Simulation summary

At the DFT (r2SCAN) level, a Zn atom (bonded to 4 O; 3.43 Å from the defect) at interstitial H (charge -1; as H on metal; nearest metals Zn at 1.9 Å, In at 1.9 Å, Zn at 1.9 Å, Zn at 3.2 Å and Zn at 3.2 Å) in amorphous In-Zn oxide (In:Zn = 1:2) (remark: not checked against measurements; a learned potential made the glass; usually not the lowest form at this charge; includes a lasting rearrangement of the glass; without the cell's charged background, about 0.2 eV higher per unit of positive charge; with the core hole its sign may differ) shows an initial-state contribution to the Zn 1s binding energy shift from the average over Zn atoms in the defect-free film of -0.17 eV and an initial-state chemical shift of the Zn 1s XPS binding energy from the same atom's defect-free value of -0.07 eV. At the DFT (r2SCAN) level, tetragonal SiO2 (silica) (P4_12_12, tetragonal) (α-cristobalite, uniaxial tension along [001], other stresses relaxed) (remark: past the first instability in r2SCAN) shows a Cauchy stress at 5% tensile strain of 2.20 GPa, a Cauchy stress at 7.5% tensile strain of 3.34 GPa, a Cauchy stress at 10% tensile strain of 4.42 GPa, a Cauchy stress at 12.5% tensile strain of 5.60 GPa, a Cauchy stress at 15% tensile strain of 7.52 GPa and a Cauchy stress at 15.6% tensile strain of 8.18 GPa. At the RPBE on r2SCAN+rVV10 geometries level, a shorted capacitor of wurtzite AlN (0001) between Ti-ended TiN(111) electrodes (8 cation planes thick, rock-salt TiN strained to fit the film, abrupt single-domain model, with 2/3 N added for each outermost cation at its top interface) (remark: not checked against measurements; an electrode reconstructed) shows a Φ_Bn(P↑) − Φ_Bn(P↓), averaged over both interfaces of -0.24 eV and an energy difference between the two polarisation directions (upward minus downward) of -2.53 J/m². According to TASK, substitutional Zn on an Hf site near the amorphous HfO2/amorphous InGa3Zn2O8 interface (0.1 Å deep in the a-InGa3Zn2O8 layer measured from interface 1, bonded to 6 O) (remark: one site in one model; a metastable level in HSE06; the glass itself may hold the carrier; includes a wider rearrangement of the stack; not converged with the cell's size; its depth differs with its charge; the same calculation in HSE06 missed its lab check) has a (-1/-2) charge transition level above the VBM of amorphous InGa3Zn2O8 of 0.97 eV. According to ωB97M-V/SMD//B3LYP-D4, H3PO4-mediated Si–O bond scission in aqueous SiF3-OZr(OH)3 (a molecular model of zirconium silicate) (3 additional explicit water molecules, 1 M etchant, associative mechanism) (remark: this method missed its lab check; includes the metal's uptake of water; the metal may hold too few waters; forms with a further bridge, which can be much lower, were left out) has a Gibbs free energy of the reactant complex relative to the separated reactants at 25 °C of -54.8 kJ mol⁻¹, an activation free energy from the separated reactants to the first transition state (Si–O bond formation) at 25 °C of -21.3 kJ mol⁻¹, a Gibbs free energy of the first intermediate (adduct) relative to the separated reactants at 25 °C of -57.2 kJ mol⁻¹, a ΔG(TS2, 2 H transfers) vs. separated reactants at 25 °C of -18.9 kJ mol⁻¹, a Gibbs energy ΔG of the 2nd intermediate (addition complex) relative to the infinitely separated reactants at 25 °C of -35.5 kJ mol⁻¹ and a Gibbs energy ΔG of the post-reactive complex relative to the reactants at infinite separation (25 °C) of -3.2 kJ mol⁻¹. According to ωB97M-V/SMD//B3LYP-D4, the aqueous cleavage of the Si-Si bond of SiH(OSiH3)(SiH3)-SiH3 (a cluster model of silicon's native oxide) by water (helped by H3PO4) (3 additional explicit water molecules, 1 M etchant, associative mechanism) (remark: this method missed its lab check) has an in vacuo electronic energy contribution to the free energy of activation at 25 °C of 80.9 kJ mol⁻¹, a continuum solvation contribution to the Gibbs energy of activation at 25 °C of -22.0 kJ mol⁻¹, a ΔZPE term of the free-energy barrier ΔG‡ at 25 °C of 4.0 kJ mol⁻¹, a thermal enthalpy term in the activation free energy at 25 °C of -3.1 kJ mol⁻¹ and a −TΔS‡ at 25 °C of 62.9 kJ mol⁻¹. According to r2SCAN+rVV10//rev-vdW-DF2, H/RuAl(100) (adatom, Al-terminated surface, preadsorbed O at 22.3 nm⁻²) (supercell area of 1.07 nm²) (remark: the same calculation in rev-vdW-DF2 missed its lab check on clean surfaces; the surface itself rearranges; may include a further rebuilding of the surface; the clean surface was searched harder than the layer) has a weakening of adsorption relative to the clean surface (positive if weaker) of -0.04 eV. According to r2SCAN ΔSCF on r2SCAN+rVV10 geometries, an N atom (bonded to 2 C and Hf) of intact adsorbed HfCp(NMe2)3 on bare Cu2O(111) (coverage 0.81 per nm²) (remark: not checked against measurements; another termination may be more stable; the surface is metastable, as it has a lower form; partly dissociated, with a bond stretched by over 18%) has a N 1s core-level shift (CLS) vs. N bonded to 2 C and Hf in gas-phase CpHf(NMe2)3, averaged over 3 such atoms of 0.08 eV, a ΔE_IS(N 1s) relative to N bonded to 2 C and Hf in gaseous HfCp(NMe2)3, averaged over 3 such atoms of 1.42 eV and a screening part of the nitrogen 1s chemical shift, ref. N bound to 2 C and Hf in gaseous (C5H5)Hf(NMe2)3, averaged over 3 such atoms of -1.34 eV. According to HSE06 on r2SCAN geometries, a Ga atom (bonded to 5 O; 3.61 Å from the defect) at interstitial H (charge +1; as a hydroxyl; nearest metals Ga at 2.5 Å, In at 2.7 Å, In at 2.7 Å, Ga at 2.8 Å and In at 3.1 Å) in amorphous In-Ga oxide (In:Ga = 1:1) (remark: such values missed their lab check; a learned potential made the glass; the sign means little, as η is near 1) has a C_Q (e²qQ/h) of ⁷¹Ga of 14.6 MHz. At the r2SCAN+rVV10 on rescaled r2SCAN geometries level, F_i diffusion in trigonal Al3Ni2 (P-3m1, trigonal) (remark: not checked against measurements; one hop wasn't confirmed by a DFT saddle, so a barrier may be higher; reaching this path from the most stable site may cost more) shows a 3D migration energy barrier E_m without zero-point correction of 3.55 eV and an activation energy for three-dimensional migration including r2SCAN zero-point energy of 3.54 eV. At the PBE0-D3(BJ)//ωB97X-D3(BJ) level, gaseous MoH2Cl2 (remark: the singlet is spin-contaminated, so the true gap may be twice this) shows a singlet–triplet energy difference (singlet minus triplet) of 35.4 kJ mol⁻¹. According to RPBE//rev-vdW-DF2, cleavage of AlHCl* into AlCl* + H* on a D0₂₃ ZrAl3(110) slab terminated by Al (remark: this method puts whole depositions too far uphill) has a reaction energy at infinite separation of the adsorbed species of 0.09 eV.